Calculated properties

## HfSb in Cmcm, structure optimized with r2SCAN, axes chosen so that c > b > a
PBEsol + Boltzmann transport with a constant relaxation time results
remark: the same calculation in r2SCAN missed its lab check on Hall coefficients for a constant mean free path; the mean Hall coefficient's sign depends on the scattering that is assumed
ordinary weak-field Hall coefficient at 295 K (negative if electron-like) (field along a): -6.11 ×10⁻¹⁰ m³/C
ordinary weak-field Hall coefficient at 295 K (negative if electron-like) (field along b): 5.15 ×10⁻¹⁰ m³/C
ordinary weak-field Hall coefficient at 295 K (negative if electron-like) (field along c): -4.43 ×10⁻¹⁰ m³/C
ordinary weak-field Hall coefficient at 295 K (negative if electron-like) (averaged over directions): -1.79 ×10⁻¹⁰ m³/C

## CuCo2S4 in Fd-3m, r2SCAN structure
PBEsol + Boltzmann transport with a constant relaxation time results
remark: the same calculation in r2SCAN missed its lab check on Hall coefficients for a constant mean free path
ordinary weak-field Hall coefficient at 295 K (negative if electron-like): 2.39 ×10⁻¹⁰ m³/C

## Cu2Al3 in P-3m1, cell and coordinates from the r²SCAN meta-GGA
r2SCAN + Boltzmann transport with a constant mean free path results
remark: this method missed its lab check
ordinary weak-field Hall coefficient at 295 K (negative if electron-like) (field along a): 3.01 ×10⁻¹⁰ m³/C
ordinary weak-field Hall coefficient at 295 K (negative if electron-like) (field along c): 2.21 ×10⁻¹⁰ m³/C
ordinary weak-field Hall coefficient at 295 K (negative if electron-like) (averaged over directions): 2.74 ×10⁻¹⁰ m³/C

## LaRh3Si2 in Imma, r2SCAN structure, axes c < a < b
LAK + Boltzmann transport with a constant mean free path results
remark: the same calculation in r2SCAN missed its lab check; so anisotropic that a polycrystal's value can lie far from the mean
ordinary weak-field Hall coefficient at 295 K (negative if electron-like) (field along a): 6.66 ×10⁻¹⁰ m³/C
ordinary weak-field Hall coefficient at 295 K (negative if electron-like) (field along b): 28.8 ×10⁻¹⁰ m³/C
ordinary weak-field Hall coefficient at 295 K (negative if electron-like) (field along c): 29.0 ×10⁻¹⁰ m³/C
ordinary weak-field Hall coefficient at 295 K (negative if electron-like) (averaged over directions): 21.5 ×10⁻¹⁰ m³/C

## C15 LuIr2, cell and coordinates from the r²SCAN meta-GGA
r2SCAN + Boltzmann transport with a constant mean free path results
remark: this method missed its lab check; the mean Hall coefficient's sign depends on the scattering that is assumed; the bands' parts of the mean Hall coefficient nearly cancel, so unequal scattering could change even its sign
ordinary weak-field Hall coefficient at 295 K (negative if electron-like): 4.09 ×10⁻¹⁰ m³/C

## IrGe in Pnma, relaxed using the r2SCAN functional, b the shortest axis and c the longest
r2SCAN + Boltzmann transport with a constant relaxation time results
remark: this method missed its lab check on Hall coefficients for a constant mean free path; so anisotropic that a polycrystal's value can lie far from the mean
ordinary weak-field Hall coefficient at 295 K (negative if electron-like) (field along a): 1.01 ×10⁻¹⁰ m³/C
ordinary weak-field Hall coefficient at 295 K (negative if electron-like) (field along b): 0.133 ×10⁻¹⁰ m³/C
ordinary weak-field Hall coefficient at 295 K (negative if electron-like) (field along c): 1.56 ×10⁻¹⁰ m³/C
ordinary weak-field Hall coefficient at 295 K (negative if electron-like) (averaged over directions): 0.902 ×10⁻¹⁰ m³/C

## BaGe in Cmcm, r2SCAN-optimized geometry with lattice parameters c < a < b
PBEsol + Boltzmann transport with a constant relaxation time results
remark: the same calculation in r2SCAN missed its lab check on Hall coefficients for a constant mean free path; the mean Hall coefficient's sign depends on the scattering that is assumed; so anisotropic that a polycrystal's value can lie far from the mean
ordinary weak-field Hall coefficient at 295 K (negative if electron-like) (field along a): -22.7 ×10⁻¹⁰ m³/C
ordinary weak-field Hall coefficient at 295 K (negative if electron-like) (field along b): 7.27 ×10⁻¹⁰ m³/C
ordinary weak-field Hall coefficient at 295 K (negative if electron-like) (field along c): -15.6 ×10⁻¹⁰ m³/C
ordinary weak-field Hall coefficient at 295 K (negative if electron-like) (averaged over directions): -10.3 ×10⁻¹⁰ m³/C

## LaNiSn in Pnma, r2SCAN-optimized geometry with lattice parameters b < c < a
r2SCAN + SOC + Boltzmann transport with a constant relaxation time results
remark: the same calculation in r2SCAN missed its lab check on Hall coefficients for a constant mean free path
ordinary weak-field Hall coefficient at 295 K (negative if electron-like) (field along a): 6.94 ×10⁻¹⁰ m³/C
ordinary weak-field Hall coefficient at 295 K (negative if electron-like) (field along b): 4.07 ×10⁻¹⁰ m³/C
ordinary weak-field Hall coefficient at 295 K (negative if electron-like) (field along c): 1.42 ×10⁻¹⁰ m³/C
ordinary weak-field Hall coefficient at 295 K (negative if electron-like) (averaged over directions): 4.14 ×10⁻¹⁰ m³/C

## ZrBe2 in P6/mmm, cell and coordinates from the r²SCAN meta-GGA
PBEsol + Boltzmann transport with a constant mean free path results
remark: the same calculation in r2SCAN missed its lab check; the lattice has imaginary phonons at 295 K in one or more functionals
ordinary weak-field Hall coefficient at 295 K (negative if electron-like) (field along a): 0.477 ×10⁻¹⁰ m³/C
ordinary weak-field Hall coefficient at 295 K (negative if electron-like) (field along c): 3.34 ×10⁻¹⁰ m³/C
ordinary weak-field Hall coefficient at 295 K (negative if electron-like) (averaged over directions): 1.43 ×10⁻¹⁰ m³/C

## LuSi in Cmcm, axes c < a < b
r2SCAN + Boltzmann transport with electron-phonon scattering results
remark: this method missed its lab check on Hall coefficients for a constant mean free path; so anisotropic that a polycrystal's value can lie far from the mean
ordinary weak-field Hall coefficient at 295 K (negative if electron-like) (field along a): 0.738 ×10⁻¹⁰ m³/C
ordinary weak-field Hall coefficient at 295 K (negative if electron-like) (field along b): 2.69 ×10⁻¹⁰ m³/C
ordinary weak-field Hall coefficient at 295 K (negative if electron-like) (field along c): 7.37 ×10⁻¹⁰ m³/C
ordinary weak-field Hall coefficient at 295 K (negative if electron-like) (averaged over directions): 3.60 ×10⁻¹⁰ m³/C
phonon-limited Hall mobility at 295 K (from the means over directions): 19 cm²/(V s)

## SrAu3In3 in Pmmn, structure optimized with r2SCAN, axes chosen so that c > b > a
HSE06 + Boltzmann transport with a constant mean free path results
remark: the same calculation in r2SCAN missed its lab check; a component's sign depends on the scattering that is assumed
ordinary weak-field Hall coefficient at 295 K (negative if electron-like) (field along a): 0.753 ×10⁻¹⁰ m³/C
ordinary weak-field Hall coefficient at 295 K (negative if electron-like) (field along b): 2.48 ×10⁻¹⁰ m³/C
ordinary weak-field Hall coefficient at 295 K (negative if electron-like) (field along c): 1.80 ×10⁻¹⁰ m³/C
ordinary weak-field Hall coefficient at 295 K (negative if electron-like) (averaged over directions): 1.68 ×10⁻¹⁰ m³/C

## Li2AgSn2 in I41/amd, r2SCAN structure
HSE06 + Boltzmann transport with a constant mean free path results
remark: the same calculation in r2SCAN missed its lab check
ordinary weak-field Hall coefficient at 295 K (negative if electron-like) (field along a): 8.50 ×10⁻¹⁰ m³/C
ordinary weak-field Hall coefficient at 295 K (negative if electron-like) (field along c): 5.19 ×10⁻¹⁰ m³/C
ordinary weak-field Hall coefficient at 295 K (negative if electron-like) (averaged over directions): 7.39 ×10⁻¹⁰ m³/C

## LaGeI in P-3m1, r2SCAN structure
r2SCAN + Boltzmann transport with a constant mean free path results
remark: this method missed its lab check; without dispersion, so weakly bound layers or chains may lie too far apart; so anisotropic that a polycrystal's value can lie far from the mean; numerically unsure, as it hardly conducts in one direction
ordinary weak-field Hall coefficient at 295 K (negative if electron-like) (field along a): -31.1 ×10⁻¹⁰ m³/C
ordinary weak-field Hall coefficient at 295 K (negative if electron-like) (field along c): -16.8 ×10⁻¹⁰ m³/C
ordinary weak-field Hall coefficient at 295 K (negative if electron-like) (averaged over directions): -26.3 ×10⁻¹⁰ m³/C

## HfWSi in Pnma, relaxed using the r2SCAN functional, b the shortest axis and c the longest
r2SCAN + Boltzmann transport with a constant relaxation time results
remark: this method missed its lab check on Hall coefficients for a constant mean free path; a component's sign depends on the scattering that is assumed
ordinary weak-field Hall coefficient at 295 K (negative if electron-like) (field along a): -1.37 ×10⁻¹⁰ m³/C
ordinary weak-field Hall coefficient at 295 K (negative if electron-like) (field along b): -6.09 ×10⁻¹⁰ m³/C
ordinary weak-field Hall coefficient at 295 K (negative if electron-like) (field along c): 0.240 ×10⁻¹⁰ m³/C
ordinary weak-field Hall coefficient at 295 K (negative if electron-like) (averaged over directions): -2.40 ×10⁻¹⁰ m³/C

## NaPt3O4 in Pm-3n, cell and coordinates from the r²SCAN meta-GGA
r2SCAN + SOC + Boltzmann transport with a constant relaxation time results
remark: the same calculation in r2SCAN missed its lab check on Hall coefficients for a constant mean free path
ordinary weak-field Hall coefficient at 295 K (negative if electron-like): 0.756 ×10⁻¹⁰ m³/C

## α-MgPd3 in I4/mmm, cell and coordinates from the r²SCAN meta-GGA
LAK + Boltzmann transport with a constant relaxation time results
remark: the same calculation in r2SCAN missed its lab check on Hall coefficients for a constant mean free path; the mean Hall coefficient's sign depends on the scattering that is assumed
ordinary weak-field Hall coefficient at 295 K (negative if electron-like) (field along a): -3.10 ×10⁻¹⁰ m³/C
ordinary weak-field Hall coefficient at 295 K (negative if electron-like) (field along c): -3.28 ×10⁻¹⁰ m³/C
ordinary weak-field Hall coefficient at 295 K (negative if electron-like) (averaged over directions): -3.16 ×10⁻¹⁰ m³/C

## tetragonal WSi2 in I4/mmm, r2SCAN structure
PBEsol + Boltzmann transport with a constant relaxation time results
remark: the same calculation in r2SCAN missed its lab check on Hall coefficients for a constant mean free path
ordinary weak-field Hall coefficient at 295 K (negative if electron-like) (field along a): -7.27 ×10⁻¹⁰ m³/C
ordinary weak-field Hall coefficient at 295 K (negative if electron-like) (field along c): 35.6 ×10⁻¹⁰ m³/C
ordinary weak-field Hall coefficient at 295 K (negative if electron-like) (averaged over directions): 7.03 ×10⁻¹⁰ m³/C

## HfNi3 in R-3m, r2SCAN structure
PBEsol + Boltzmann transport with a constant mean free path results
remark: the same calculation in r2SCAN missed its lab check; the mean Hall coefficient's sign depends on the scattering that is assumed; so anisotropic that a polycrystal's value can lie far from the mean
ordinary weak-field Hall coefficient at 295 K (negative if electron-like) (field along a): -6.44 ×10⁻¹⁰ m³/C
ordinary weak-field Hall coefficient at 295 K (negative if electron-like) (field along c): 14.2 ×10⁻¹⁰ m³/C
ordinary weak-field Hall coefficient at 295 K (negative if electron-like) (averaged over directions): 0.438 ×10⁻¹⁰ m³/C

## LaRh2Si2 in I4/mmm, cell and coordinates from the r²SCAN meta-GGA
LAK + Boltzmann transport with a constant mean free path results
remark: the same calculation in r2SCAN missed its lab check; a component's sign depends on the scattering that is assumed
ordinary weak-field Hall coefficient at 295 K (negative if electron-like) (field along a): 3.23 ×10⁻¹⁰ m³/C
ordinary weak-field Hall coefficient at 295 K (negative if electron-like) (field along c): -4.43 ×10⁻¹⁰ m³/C
ordinary weak-field Hall coefficient at 295 K (negative if electron-like) (averaged over directions): 0.675 ×10⁻¹⁰ m³/C

## CaCu4P2 in P42/mnm, r2SCAN structure
LAK + Boltzmann transport with a constant relaxation time results
remark: the same calculation in r2SCAN missed its lab check on Hall coefficients for a constant mean free path; so anisotropic that a polycrystal's value can lie far from the mean
ordinary weak-field Hall coefficient at 295 K (negative if electron-like) (field along a): 4.44 ×10⁻¹⁰ m³/C
ordinary weak-field Hall coefficient at 295 K (negative if electron-like) (field along c): -21.1 ×10⁻¹⁰ m³/C
ordinary weak-field Hall coefficient at 295 K (negative if electron-like) (averaged over directions): -4.07 ×10⁻¹⁰ m³/C

## Ni2Ta9S6 in P-62m, r2SCAN structure
PBEsol + Boltzmann transport with a constant mean free path results
remark: the same calculation in r2SCAN missed its lab check; so anisotropic that a polycrystal's value can lie far from the mean
ordinary weak-field Hall coefficient at 295 K (negative if electron-like) (field along a): -1.39 ×10⁻¹⁰ m³/C
ordinary weak-field Hall coefficient at 295 K (negative if electron-like) (field along c): 19.3 ×10⁻¹⁰ m³/C
ordinary weak-field Hall coefficient at 295 K (negative if electron-like) (averaged over directions): 5.51 ×10⁻¹⁰ m³/C

## BaCu in P63/mmc, cell and coordinates from the r²SCAN meta-GGA
r2SCAN + SOC + Boltzmann transport with a constant relaxation time results
remark: the same calculation in r2SCAN missed its lab check on Hall coefficients for a constant mean free path; without dispersion, so weakly bound layers or chains may lie too far apart; a component's sign depends on the scattering that is assumed
ordinary weak-field Hall coefficient at 295 K (negative if electron-like) (field along a): -1.61 ×10⁻¹⁰ m³/C
ordinary weak-field Hall coefficient at 295 K (negative if electron-like) (field along c): -2.17 ×10⁻¹⁰ m³/C
ordinary weak-field Hall coefficient at 295 K (negative if electron-like) (averaged over directions): -1.79 ×10⁻¹⁰ m³/C

## SrIrGe3 in I4mm, cell and coordinates from the r²SCAN meta-GGA
r2SCAN + SOC + Boltzmann transport with a constant mean free path results
remark: the same calculation in r2SCAN missed its lab check; the mean Hall coefficient's sign depends on the scattering that is assumed
ordinary weak-field Hall coefficient at 295 K (negative if electron-like) (field along a): -0.416 ×10⁻¹⁰ m³/C
ordinary weak-field Hall coefficient at 295 K (negative if electron-like) (field along c): 1.38 ×10⁻¹⁰ m³/C
ordinary weak-field Hall coefficient at 295 K (negative if electron-like) (averaged over directions): 0.181 ×10⁻¹⁰ m³/C

## Pd5InAs in P4/mmm, cell and coordinates from the r²SCAN meta-GGA
LAK + Boltzmann transport with a constant relaxation time results
remark: the same calculation in r2SCAN missed its lab check on Hall coefficients for a constant mean free path; a component's sign depends on the scattering that is assumed
ordinary weak-field Hall coefficient at 295 K (negative if electron-like) (field along a): 2.49 ×10⁻¹⁰ m³/C
ordinary weak-field Hall coefficient at 295 K (negative if electron-like) (field along c): 4.11 ×10⁻¹⁰ m³/C
ordinary weak-field Hall coefficient at 295 K (negative if electron-like) (averaged over directions): 3.03 ×10⁻¹⁰ m³/C

## Ba5Pb3 in I4/mcm, cell and coordinates from the r²SCAN meta-GGA
r2SCAN + Boltzmann transport with a constant relaxation time results
remark: this method missed its lab check on Hall coefficients for a constant mean free path; the structure isn't fully relaxed; its Fermi surface is small, so slight doping could change this greatly; so anisotropic that a polycrystal's value can lie far from the mean
ordinary weak-field Hall coefficient at 295 K (negative if electron-like) (field along a): -107 ×10⁻¹⁰ m³/C
ordinary weak-field Hall coefficient at 295 K (negative if electron-like) (field along c): 148 ×10⁻¹⁰ m³/C
ordinary weak-field Hall coefficient at 295 K (negative if electron-like) (averaged over directions): -22.1 ×10⁻¹⁰ m³/C

## ZrTi2H4 in Fd-3m, r2SCAN structure
HSE06 + Boltzmann transport with a constant relaxation time results
remark: the same calculation in r2SCAN missed its lab check on Hall coefficients for a constant mean free path; its Fermi surface is small, so slight doping could change this greatly; this method found a gap on its coarse mesh, which may be false
ordinary weak-field Hall coefficient at 295 K (negative if electron-like): -295 ×10⁻¹⁰ m³/C

## WPt2 in Immm, structure optimized with r2SCAN, axes chosen so that c > b > a
LAK + Boltzmann transport with a constant relaxation time results
remark: the same calculation in r2SCAN missed its lab check on Hall coefficients for a constant mean free path; so anisotropic that a polycrystal's value can lie far from the mean
ordinary weak-field Hall coefficient at 295 K (negative if electron-like) (field along a): 5.05 ×10⁻¹⁰ m³/C
ordinary weak-field Hall coefficient at 295 K (negative if electron-like) (field along b): 1.01 ×10⁻¹⁰ m³/C
ordinary weak-field Hall coefficient at 295 K (negative if electron-like) (field along c): 1.71 ×10⁻¹⁰ m³/C
ordinary weak-field Hall coefficient at 295 K (negative if electron-like) (averaged over directions): 2.59 ×10⁻¹⁰ m³/C

## CaPtGe2 in Immm, structure optimized with r2SCAN, axes chosen so that c > b > a
r2SCAN + SOC + Boltzmann transport with a constant relaxation time results
remark: the same calculation in r2SCAN missed its lab check on Hall coefficients for a constant mean free path; a component's sign depends on the scattering that is assumed; so anisotropic that a polycrystal's value can lie far from the mean
ordinary weak-field Hall coefficient at 295 K (negative if electron-like) (field along a): -1.40 ×10⁻¹⁰ m³/C
ordinary weak-field Hall coefficient at 295 K (negative if electron-like) (field along b): 2.88 ×10⁻¹⁰ m³/C
ordinary weak-field Hall coefficient at 295 K (negative if electron-like) (field along c): 0.959 ×10⁻¹⁰ m³/C
ordinary weak-field Hall coefficient at 295 K (negative if electron-like) (averaged over directions): 0.815 ×10⁻¹⁰ m³/C

## L12 Ni3Si, cell and coordinates from the r²SCAN meta-GGA
r2SCAN + Boltzmann transport with a constant mean free path results
remark: this method missed its lab check; the mean Hall coefficient's sign depends on the scattering that is assumed; the bands' parts of the mean Hall coefficient nearly cancel, so unequal scattering could change even its sign
ordinary weak-field Hall coefficient at 295 K (negative if electron-like): 1.05 ×10⁻¹⁰ m³/C

## LaRuGe in P4/nmm, r2SCAN structure
LAK + Boltzmann transport with a constant mean free path results
remark: the same calculation in r2SCAN missed its lab check; a component's sign depends on the scattering that is assumed
ordinary weak-field Hall coefficient at 295 K (negative if electron-like) (field along a): 0.889 ×10⁻¹⁰ m³/C
ordinary weak-field Hall coefficient at 295 K (negative if electron-like) (field along c): 3.53 ×10⁻¹⁰ m³/C
ordinary weak-field Hall coefficient at 295 K (negative if electron-like) (averaged over directions): 1.77 ×10⁻¹⁰ m³/C

## SrCu2Sb2 in P4/nmm, r2SCAN structure
r2SCAN + SOC + Boltzmann transport with a constant relaxation time results
remark: the same calculation in r2SCAN missed its lab check on Hall coefficients for a constant mean free path; so anisotropic that a polycrystal's value can lie far from the mean
ordinary weak-field Hall coefficient at 295 K (negative if electron-like) (field along a): 4.97 ×10⁻¹⁰ m³/C
ordinary weak-field Hall coefficient at 295 K (negative if electron-like) (field along c): 1.30 ×10⁻¹⁰ m³/C
ordinary weak-field Hall coefficient at 295 K (negative if electron-like) (averaged over directions): 3.75 ×10⁻¹⁰ m³/C

## La2Ni2In in Pbam, r2SCAN-optimized geometry with lattice parameters c < a < b
r2SCAN + Boltzmann transport with a constant relaxation time results
remark: this method missed its lab check on Hall coefficients for a constant mean free path; so anisotropic that a polycrystal's value can lie far from the mean
ordinary weak-field Hall coefficient at 295 K (negative if electron-like) (field along a): 0.396 ×10⁻¹⁰ m³/C
ordinary weak-field Hall coefficient at 295 K (negative if electron-like) (field along b): -1.83 ×10⁻¹⁰ m³/C
ordinary weak-field Hall coefficient at 295 K (negative if electron-like) (field along c): -12.9 ×10⁻¹⁰ m³/C
ordinary weak-field Hall coefficient at 295 K (negative if electron-like) (averaged over directions): -4.77 ×10⁻¹⁰ m³/C